Computed values

* Zr3Au in P4/mmm: r2SCAN meta-GGA density 9.068 g/cm3, avg. NN distance r_NN 3.033 Å, a 3.233 Å, c-axis lattice parameter 8.248 Å, mean bond length between the Zr site and its 14 nearest neighbours 3.291 Å
* iron cobalt germanide Fe₂CoGe in P4/mmm, No. 123: DFT (PBEsol) density 8.924 g/cm3, avg. NN distance r_NN 2.459 Å, a 3.477 Å, c-axis lattice parameter 3.743 Å, mean bond length between the Co site and its 8 nearest neighbours 2.507 Å
* lutetium carbide Lu₂C in P3̄m1, No. 164: r2SCAN meta-GGA density 9.651 g/cm3, avg. NN distance r_NN 2.398 Å, a 3.479 Å, c-axis lattice parameter 5.943 Å, mean bond length between the Lu site and its 3 nearest neighbours 2.398 Å
* silver aluminum indium telluride Ag₃AlIn₂Te₆ in C2, No. 5: r2SCAN meta-GGA density 5.662 g/cm3, avg. NN distance r_NN 2.732 Å, a 14.60 Å, unit-cell parameter b 6.321 Å, c-axis lattice parameter 9.129 Å, angle between the a and c axes of the conventional cell 110.5 deg
* cerium tin oxide CeSnO₄ in P4/nmm, No. 129, SL with (m, n) = (2, 2): HSE06 hybrid DFT density 7.467 g/cm3, avg. NN distance r_NN 2.252 Å, a 3.695 Å, c-axis lattice parameter 10.52 Å, average bond length from Ce to its 8 closest atoms 2.307 Å, average bond length from Sn to its 8 closest atoms 2.229 Å
* As1 Cs8 I2 P1 in C2/m, No. 12: r2SCAN meta-GGA density 3.397 g/cm3, avg. NN distance r_NN 3.601 Å, a 20.39 Å, unit-cell parameter b 6.327 Å, c-axis lattice parameter 10.96 Å, angle between the a and c axes of the conventional cell 100.3 deg
* quicklime in P6₃/mmc, No. 194: r2SCAN meta-GGA density 2.816 g/cm3, avg. NN distance r_NN 2.307 Å, a 3.996 Å, c-axis lattice parameter 4.782 Å, closest interatomic contact involving calcium 2.307 Å; vs experiment: CaO (lime, Fm-3m): density = 3.37 g/cm³
* ZrHfMo intermetallic in P3m1, No. 156: r2SCAN meta-GGA density 10.28 g/cm3, avg. NN distance r_NN 2.846 Å, a 4.697 Å, c-axis lattice parameter 3.090 Å, mean bond length between the Hf site and its 14 nearest neighbours 3.143 Å
* zinc pyroarsenate in C2/m, No. 12: DFT (PBEsol) density 5.007 g/cm3, c-axis lattice parameter 4.800 Å, mean bond length between the Zn site and its 6 nearest neighbours 2.114 Å
* Cs2LiAlH6 in P-3m1: r2SCAN meta-GGA density 3.126 g/cm3, avg. NN distance r_NN 2.055 Å, a 6.174 Å, c-axis lattice parameter 4.921 Å, average bond length from Cs to its 18 closest atoms 3.388 Å
* Br1 Cl1 Ge1 H2 O2 Sr1 in Cm, No. 8: r2SCAN meta-GGA density 3.771 g/cm3, avg. NN distance r_NN 1.712 Å, a 11.35 Å, unit-cell parameter b 3.836 Å, c-axis lattice parameter 7.225 Å, angle between the a and c axes of the conventional cell 119.9 deg
* chalcopyrite AgInS2 in I-42d: DFT (PBEsol) density 4.994 g/cm3, avg. NN distance r_NN 2.485 Å, a 5.801 Å, c-axis lattice parameter 11.34 Å, average bond length from Ag to its 4 closest atoms 2.508 Å; vs experiment: density = 5 g/cm³ (chalcopyrite, X-ray), a = 5.828, c = 11.19 Å (chalcopyrite, L.T., 298 K)
* Zr₆RhSn intermetallic in Pm3̄, No. 200: r2SCAN meta-GGA density 7.576 g/cm3, avg. NN distance r_NN 2.770 Å, a 5.524 Å, mean bond length between the Rh site and its 12 nearest neighbours 3.066 Å
* CdZnPbO4 in Imma: r2SCAN meta-GGA density 7.907 g/cm3, avg. NN distance r_NN 2.071 Å, a 6.284 Å, unit-cell parameter b 6.617 Å, c-axis lattice parameter 9.071 Å, mean bond length between the Pb site and its 6 nearest neighbours 2.208 Å
* hafnium aluminum nitride Hf₃AlN₂ in Immm, No. 71: r2SCAN meta-GGA density 11.02 g/cm3, avg. NN distance r_NN 2.253 Å, a 3.181 Å, unit-cell parameter b 5.273 Å, c-axis lattice parameter 10.61 Å, mean bond length between the Al site and its 6 nearest neighbours 2.690 Å
* CdLa₃Y₂ intermetallic in P4/mmm, No. 123: DFT (PBEsol) density 6.174 g/cm3, avg. NN distance r_NN 3.439 Å, a 3.675 Å, c-axis lattice parameter 14.07 Å, mean bond length between the Cd site and its 12 nearest neighbours 3.444 Å
* Ba2HfMnO6 in Fm-3m: r2SCAN meta-GGA (remark: not the ground state) density 7.689 g/cm3, avg. NN distance r_NN 2.134 Å, a 8.051 Å, mean bond length between the Hf site and its 6 nearest neighbours 2.089 Å
* Mg3Zn5Ge4 in P-43m: r2SCAN meta-GGA density 5.069 g/cm3, avg. NN distance r_NN 2.619 Å, a 6.092 Å, average bond length from Mg to its 4 closest atoms 2.658 Å, average bond length from Zn to its 4 closest atoms 2.627 Å
* F3 H5 Sr4 in P4̄3m, No. 215: r2SCAN meta-GGA density 3.466 g/cm3, avg. NN distance r_NN 2.517 Å, a 5.825 Å, average bond length from F to its 4 closest atoms 2.517 Å, average bond length from H to its 4 closest atoms 2.525 Å
* cubic zinc sulphide, +2% [110] uniaxial strain: r2SCAN meta-GGA density 4.108 g/cm3, avg. NN distance r_NN 2.334 Å, shortest bond length from S to its first coordination sphere 2.334 Å, maximum distance from S to its first-shell neighbors 2.344 Å, avg. transverse strain ε_T -0.593 %; vs experiment: unstrained ZnS (sphalerite, F-43m): density = 4.09 g/cm³
* ScAlF6 in Fm-3m: r2SCAN meta-GGA density 2.784 g/cm3, avg. NN distance r_NN 1.829 Å, a 7.626 Å, mean bond length between the Sc site and its 6 nearest neighbours 2.011 Å
* Ti₃W intermetallic in Immm, No. 71: r2SCAN meta-GGA density 8.129 g/cm3, avg. NN distance r_NN 2.660 Å, a 3.213 Å, unit-cell parameter b 4.557 Å, c-axis lattice parameter 9.138 Å, mean bond length between the Ti site and its 14 nearest neighbours 2.986 Å
* magnesium gallate in Cmcm, No. 63: HSE06 hybrid DFT density 5.774 g/cm3, avg. NN distance r_NN 1.967 Å, a 2.872 Å, unit-cell parameter b 9.515 Å, c-axis lattice parameter 9.586 Å, average bond length from Ga to its 6 closest atoms 1.996 Å; vs experiment: MgGa2O4 (spinel, Fd-3m): density = 5.298 g/cm³ (X-ray density)
* MgRh2ZnGa2 in P-3m1: r2SCAN meta-GGA density 8.382 g/cm3, avg. NN distance r_NN 2.583 Å, a 4.317 Å, c-axis lattice parameter 5.338 Å, mean bond length between the Rh site and its 14 nearest neighbours 2.842 Å